Q: What does r2SCAN meta-GGA give for InTi2C MAX phase (r2SCAN-optimized geometry)?
A: The areal ballistic conductance for transport normal to the (0001) plane is 0.142 ×10¹⁵ S/m², the areal ballistic conductance for transport normal to the (10-10) plane is 0.465 ×10¹⁵ S/m², the areal ballistic conductance for transport normal to the (11-20) plane is 0.436 ×10¹⁵ S/m² and the areal ballistic conductance for transport normal to the (10-11) plane is 0.460 ×10¹⁵ S/m².

Q: What does HSE06 hybrid DFT give for NbNiB2 (Pnma) (r2SCAN structure, axes b < a < c)?
A: The areal ballistic conductance for transport normal to the (001) plane is 0.187 ×10¹⁵ S/m², the areal ballistic conductance for transport normal to the (100) plane is 0.417 ×10¹⁵ S/m², the areal ballistic conductance for transport normal to the (010) plane is 0.358 ×10¹⁵ S/m², the areal ballistic conductance for transport normal to the (110) plane is 0.344 ×10¹⁵ S/m², the areal ballistic conductance for transport normal to the (101) plane is 0.357 ×10¹⁵ S/m² and the areal ballistic conductance for transport normal to the (011) plane is 0.341 ×10¹⁵ S/m².

Task: estimate the HSE06 hybrid DFT result for δ-Ni3Sb (with b the longer of the a and b axes) (remark: not checked against measurements; this method has a lower state, which isn't used).
Answer: areal ballistic conductance for transport normal to the (001) plane 0.885 ×10¹⁵ S/m², areal ballistic conductance for transport normal to the (100) plane 0.984 ×10¹⁵ S/m², areal ballistic conductance for transport normal to the (010) plane 0.755 ×10¹⁵ S/m², areal ballistic conductance for transport normal to the (110) plane 0.937 ×10¹⁵ S/m², areal ballistic conductance for transport normal to the (101) plane 0.980 ×10¹⁵ S/m² and areal ballistic conductance for transport normal to the (011) plane 0.810 ×10¹⁵ S/m²

Q: What does HSE06 hybrid DFT give for Al3Ni2Y (P6/mmm) (r2SCAN-optimized geometry)?
A: The areal ballistic conductance for transport normal to the (0001) plane is 0.416 ×10¹⁵ S/m², the areal ballistic conductance for transport normal to the (10-10) plane is 0.367 ×10¹⁵ S/m², the areal ballistic conductance for transport normal to the (11-20) plane is 0.364 ×10¹⁵ S/m² and the areal ballistic conductance for transport normal to the (10-11) plane is 0.433 ×10¹⁵ S/m².

Task: estimate the r2SCAN meta-GGA result for MgAl2Si2 (P-3m1) (r2SCAN structure).
Answer: areal ballistic conductance for transport normal to the (0001) plane 0.114 ×10¹⁵ S/m², areal ballistic conductance for transport normal to the (10-10) plane 0.105 ×10¹⁵ S/m², areal ballistic conductance for transport normal to the (11-20) plane 0.105 ×10¹⁵ S/m² and areal ballistic conductance for transport normal to the (10-11) plane 0.109 ×10¹⁵ S/m²

Task: estimate the r2SCAN meta-GGA result for ReY2C2 (Pnma) (r2SCAN-relaxed structure, b < a < c).
Answer: areal ballistic conductance for transport normal to the (111) plane 0.298 ×10¹⁵ S/m²

Task: estimate the HSE06 hybrid DFT result for LiSnS2 (R-3m) (r2SCAN structure) (remark: the lattice has imaginary phonons at 295 K in one or more functionals).
Answer: areal ballistic conductance for transport normal to the (0001) plane 0.338 ×10¹⁵ S/m², areal ballistic conductance for transport normal to the (10-10) plane 0.381 ×10¹⁵ S/m², areal ballistic conductance for transport normal to the (11-20) plane 0.380 ×10¹⁵ S/m² and areal ballistic conductance for transport normal to the (10-11) plane 0.376 ×10¹⁵ S/m²

Task: estimate the r²SCAN + spin-orbit coupling result for Chevrel phase Mo6InS8 (r2SCAN-optimized geometry).
Answer: areal ballistic conductance for transport normal to the (0001) plane 0.233 ×10¹⁵ S/m², areal ballistic conductance for transport normal to the (10-10) plane 0.158 ×10¹⁵ S/m², areal ballistic conductance for transport normal to the (11-20) plane 0.156 ×10¹⁵ S/m² and areal ballistic conductance for transport normal to the (10-11) plane 0.193 ×10¹⁵ S/m²

Q: What does r2SCAN meta-GGA give for RuNbP (Pnma) (r2SCAN-relaxed structure, b < a < c)?
A: The areal ballistic conductance for transport normal to the (001) plane is 0.136 ×10¹⁵ S/m², the areal ballistic conductance for transport normal to the (100) plane is 0.190 ×10¹⁵ S/m², the areal ballistic conductance for transport normal to the (010) plane is 0.207 ×10¹⁵ S/m², the areal ballistic conductance for transport normal to the (110) plane is 0.211 ×10¹⁵ S/m², the areal ballistic conductance for transport normal to the (101) plane is 0.172 ×10¹⁵ S/m² and the areal ballistic conductance for transport normal to the (011) plane is 0.198 ×10¹⁵ S/m².

Q: What does RPBE give for RuLu (Pm-3m) (remark: not checked against measurements)?
A: The areal ballistic conductance for transport normal to the (001) plane is 0.992 ×10¹⁵ S/m², the areal ballistic conductance for transport normal to the (110) plane is 1.10 ×10¹⁵ S/m², the areal ballistic conductance for transport normal to the (111) plane is 1.13 ×10¹⁵ S/m² and the direction-averaged specific Sharvin conductance is 1.08 ×10¹⁵ S/m².

Q: What does HSE06 hybrid DFT give for elemental magnesium (I4/mmm) (r2SCAN-optimized geometry) (remark: in the main functional it relaxed into a higher symmetry; the lattice has imaginary phonons at 295 K in one or more functionals)?
A: The areal ballistic conductance for transport normal to the (001) plane is 0.963 ×10¹⁵ S/m², the areal ballistic conductance for transport normal to the (100) plane is 0.961 ×10¹⁵ S/m², the areal ballistic conductance for transport normal to the (110) plane is 0.964 ×10¹⁵ S/m², the areal ballistic conductance for transport normal to the (101) plane is 0.957 ×10¹⁵ S/m² and the areal ballistic conductance for transport normal to the (111) plane is 0.962 ×10¹⁵ S/m².

Task: estimate the GGA-PBEsol result for TiAs2-type hafnium diantimonide (relaxed using the r2SCAN functional, c the shortest axis and b the longest).
Answer: areal ballistic conductance for transport normal to the (001) plane 0.101 ×10¹⁵ S/m², areal ballistic conductance for transport normal to the (100) plane 0.0682 ×10¹⁵ S/m², areal ballistic conductance for transport normal to the (010) plane 0.117 ×10¹⁵ S/m², areal ballistic conductance for transport normal to the (110) plane 0.0860 ×10¹⁵ S/m², areal ballistic conductance for transport normal to the (101) plane 0.0984 ×10¹⁵ S/m² and areal ballistic conductance for transport normal to the (011) plane 0.103 ×10¹⁵ S/m²

Q: What does r2SCAN meta-GGA give for InLi2 (Cmcm) (relaxed using the r2SCAN functional, c the shortest axis and b the longest)?
A: The areal ballistic conductance for transport normal to the (001) plane is 0.562 ×10¹⁵ S/m², the areal ballistic conductance for transport normal to the (100) plane is 0.464 ×10¹⁵ S/m², the areal ballistic conductance for transport normal to the (010) plane is 0.353 ×10¹⁵ S/m², the areal ballistic conductance for transport normal to the (110) plane is 0.457 ×10¹⁵ S/m², the areal ballistic conductance for transport normal to the (101) plane is 0.504 ×10¹⁵ S/m² and the areal ballistic conductance for transport normal to the (011) plane is 0.549 ×10¹⁵ S/m².

Task: estimate the GGA-PBEsol result for InNi2Y2 (Cmmm) (relaxed using the r2SCAN functional, c the shortest axis and b the longest).
Answer: areal ballistic conductance for transport normal to the (111) plane 0.622 ×10¹⁵ S/m²

Task: estimate the RPBE result for GaCu2Sr (R-3m) (remark: not checked against measurements).
Answer: areal ballistic conductance for transport normal to the (0001) plane 0.289 ×10¹⁵ S/m², areal ballistic conductance for transport normal to the (10-10) plane 0.744 ×10¹⁵ S/m², areal ballistic conductance for transport normal to the (11-20) plane 0.727 ×10¹⁵ S/m², areal ballistic conductance for transport normal to the (10-11) plane 0.731 ×10¹⁵ S/m² and direction-averaged specific Sharvin conductance 0.625 ×10¹⁵ S/m²

Task: estimate the r2SCAN meta-GGA result for LuPd3 (Pm-3m) (r2SCAN structure).
Answer: areal ballistic conductance for transport normal to the (001) plane 0.514 ×10¹⁵ S/m², areal ballistic conductance for transport normal to the (110) plane 0.556 ×10¹⁵ S/m² and areal ballistic conductance for transport normal to the (111) plane 0.587 ×10¹⁵ S/m²

Q: What does LAK give for GeNb3S6 (P63/mcm) (r2SCAN-optimized geometry)?
A: The areal ballistic conductance for transport normal to the (0001) plane is 0.0655 ×10¹⁵ S/m², the areal ballistic conductance for transport normal to the (10-10) plane is 0.266 ×10¹⁵ S/m², the areal ballistic conductance for transport normal to the (11-20) plane is 0.266 ×10¹⁵ S/m² and the areal ballistic conductance for transport normal to the (10-11) plane is 0.250 ×10¹⁵ S/m².

Q: What does r²SCAN + spin-orbit coupling give for Ga3Zr2 (Fdd2) (relaxed using the r2SCAN functional, c the shortest axis and b the longest)?
A: The areal ballistic conductance for transport normal to the (111) plane is 0.434 ×10¹⁵ S/m².

Task: estimate the LAK result for C14 Laves phase Li2Ca (P63/mmc) (r2SCAN structure).
Answer: areal ballistic conductance for transport normal to the (0001) plane 0.475 ×10¹⁵ S/m², areal ballistic conductance for transport normal to the (10-10) plane 0.579 ×10¹⁵ S/m², areal ballistic conductance for transport normal to the (11-20) plane 0.591 ×10¹⁵ S/m² and areal ballistic conductance for transport normal to the (10-11) plane 0.570 ×10¹⁵ S/m²

Q: What does r2SCAN meta-GGA give for Mg3In (P63/mmc) (r2SCAN structure)?
A: The areal ballistic conductance for transport normal to the (0001) plane is 0.730 ×10¹⁵ S/m², the areal ballistic conductance for transport normal to the (10-10) plane is 0.686 ×10¹⁵ S/m², the areal ballistic conductance for transport normal to the (11-20) plane is 0.705 ×10¹⁵ S/m² and the areal ballistic conductance for transport normal to the (10-11) plane is 0.731 ×10¹⁵ S/m².

Task: estimate the RPBE result for Ag2SrSi2 (I4/mmm) (remark: not checked against measurements).
Answer: areal ballistic conductance for transport normal to the (001) plane 0.541 ×10¹⁵ S/m², areal ballistic conductance for transport normal to the (100) plane 0.436 ×10¹⁵ S/m², areal ballistic conductance for transport normal to the (110) plane 0.435 ×10¹⁵ S/m², areal ballistic conductance for transport normal to the (101) plane 0.454 ×10¹⁵ S/m², areal ballistic conductance for transport normal to the (111) plane 0.440 ×10¹⁵ S/m² and direction-averaged specific Sharvin conductance 0.473 ×10¹⁵ S/m²

Q: What does LAK give for nickel antimonide sulfide (P213) (r2SCAN-optimized geometry)?
A: The areal ballistic conductance for transport normal to the (001) plane is 0.250 ×10¹⁵ S/m², the areal ballistic conductance for transport normal to the (110) plane is 0.240 ×10¹⁵ S/m² and the areal ballistic conductance for transport normal to the (111) plane is 0.239 ×10¹⁵ S/m².

Task: estimate the r2SCAN meta-GGA result for lanthanum aluminum germanide (I41md) (r2SCAN-optimized geometry).
Answer: areal ballistic conductance for transport normal to the (001) plane 0.0520 ×10¹⁵ S/m², areal ballistic conductance for transport normal to the (100) plane 0.0664 ×10¹⁵ S/m², areal ballistic conductance for transport normal to the (110) plane 0.0709 ×10¹⁵ S/m², areal ballistic conductance for transport normal to the (101) plane 0.0662 ×10¹⁵ S/m² and areal ballistic conductance for transport normal to the (111) plane 0.0707 ×10¹⁵ S/m²

Task: estimate the LAK result for Ni2CaSi2 (I4/mmm) (r2SCAN-optimized geometry).
Answer: areal ballistic conductance for transport normal to the (001) plane 0.634 ×10¹⁵ S/m², areal ballistic conductance for transport normal to the (100) plane 0.831 ×10¹⁵ S/m², areal ballistic conductance for transport normal to the (110) plane 0.795 ×10¹⁵ S/m², areal ballistic conductance for transport normal to the (101) plane 0.827 ×10¹⁵ S/m² and areal ballistic conductance for transport normal to the (111) plane 0.806 ×10¹⁵ S/m²

Q: What does GGA-PBEsol give for In2PdLi (Fm-3m) (remark: not checked against measurements)?
A: The areal ballistic conductance for transport normal to the (001) plane is 0.604 ×10¹⁵ S/m², the areal ballistic conductance for transport normal to the (110) plane is 0.617 ×10¹⁵ S/m², the areal ballistic conductance for transport normal to the (111) plane is 0.641 ×10¹⁵ S/m² and the direction-averaged specific Sharvin conductance is 0.622 ×10¹⁵ S/m².

Task: estimate the LAK result for Cu2As (P4/nmm) (r2SCAN-optimized geometry).
Answer: areal ballistic conductance for transport normal to the (001) plane 0.590 ×10¹⁵ S/m², areal ballistic conductance for transport normal to the (100) plane 0.769 ×10¹⁵ S/m², areal ballistic conductance for transport normal to the (110) plane 0.765 ×10¹⁵ S/m², areal ballistic conductance for transport normal to the (101) plane 0.714 ×10¹⁵ S/m² and areal ballistic conductance for transport normal to the (111) plane 0.737 ×10¹⁵ S/m²

Task: estimate the HSE06 hybrid DFT result for Ga2PdY (Cmcm) (DFT-r2SCAN optimised structure, a_0 < c_0 < b_0).
Answer: areal ballistic conductance for transport normal to the (001) plane 0.455 ×10¹⁵ S/m², areal ballistic conductance for transport normal to the (100) plane 0.501 ×10¹⁵ S/m², areal ballistic conductance for transport normal to the (010) plane 0.430 ×10¹⁵ S/m², areal ballistic conductance for transport normal to the (110) plane 0.489 ×10¹⁵ S/m², areal ballistic conductance for transport normal to the (101) plane 0.499 ×10¹⁵ S/m² and areal ballistic conductance for transport normal to the (011) plane 0.477 ×10¹⁵ S/m²

Q: What does r²SCAN + spin-orbit coupling give for Ni6Mo2P3 (Pmmn) (DFT-r2SCAN optimised structure, a_0 < c_0 < b_0)?
A: The areal ballistic conductance for transport normal to the (001) plane is 0.306 ×10¹⁵ S/m², the areal ballistic conductance for transport normal to the (100) plane is 0.385 ×10¹⁵ S/m², the areal ballistic conductance for transport normal to the (010) plane is 0.264 ×10¹⁵ S/m², the areal ballistic conductance for transport normal to the (110) plane is 0.379 ×10¹⁵ S/m², the areal ballistic conductance for transport normal to the (101) plane is 0.373 ×10¹⁵ S/m² and the areal ballistic conductance for transport normal to the (011) plane is 0.304 ×10¹⁵ S/m².

Q: What does GGA-PBEsol give for FeB-type titanium monosilicide (r²SCAN geometry, b < c < a setting)?
A: The areal ballistic conductance for transport normal to the (111) plane is 0.253 ×10¹⁵ S/m².

Task: estimate the GGA-PBEsol result for Cd3Y (Fm-3m) (r2SCAN-optimized geometry).
Answer: areal ballistic conductance for transport normal to the (001) plane 0.460 ×10¹⁵ S/m², areal ballistic conductance for transport normal to the (110) plane 0.488 ×10¹⁵ S/m² and areal ballistic conductance for transport normal to the (111) plane 0.519 ×10¹⁵ S/m²

Q: What does GGA-PBEsol give for MgY2Ge2 (P4/mbm) (r2SCAN-optimized geometry)?
A: The areal ballistic conductance for transport normal to the (001) plane is 0.293 ×10¹⁵ S/m², the areal ballistic conductance for transport normal to the (100) plane is 0.197 ×10¹⁵ S/m², the areal ballistic conductance for transport normal to the (110) plane is 0.191 ×10¹⁵ S/m², the areal ballistic conductance for transport normal to the (101) plane is 0.280 ×10¹⁵ S/m² and the areal ballistic conductance for transport normal to the (111) plane is 0.269 ×10¹⁵ S/m².

Task: estimate the r²SCAN + spin-orbit coupling result for LuCuSn (P63/mmc) (r2SCAN structure).
Answer: areal ballistic conductance for transport normal to the (0001) plane 0.222 ×10¹⁵ S/m², areal ballistic conductance for transport normal to the (10-10) plane 0.338 ×10¹⁵ S/m², areal ballistic conductance for transport normal to the (11-20) plane 0.347 ×10¹⁵ S/m² and areal ballistic conductance for transport normal to the (10-11) plane 0.329 ×10¹⁵ S/m²